DFT-PBEsol predicts that the (10-10) facet of VGaO3 (vanadium gallium oxide) [P63/mmc, no. 194] (10.9 Å thick film) (remark: doubtful: this method may have relaxed the cell to another structure than the given one) has a DOS near EF (about ±0.2 eV) of 0.403 states/eV per atom, a spin polarisation of the electronic states near the Fermi level of 89.83 % and a maximum site-projected spin moment of 1.389 μ_B.

DFT-r2SCAN gives a neutral Hf vacancy (V(Hf)) (site 6 of 8) in Hf8CN5 [Cm, no. 8] (28-site supercell, all Δμ = 0 relative to the elemental phases) a formation energy E_f of 2.12 eV.

DFT-HSE06 predicts that Nb incorporated on the Al sublattice (Nb(Al)) in B8 AlP (substitution level 1/24) has a DOS near EF (about ±0.4 eV) of 0.173 states/eV per atom.

DFT-PBEsol gives Ni incorporated on the Pd sublattice (Ni(Pd)) in Hf4PdGa intermetallic [P4/mcc, no. 124] (substitution level 1/4) a substitution energy E_sub of 0.40 eV.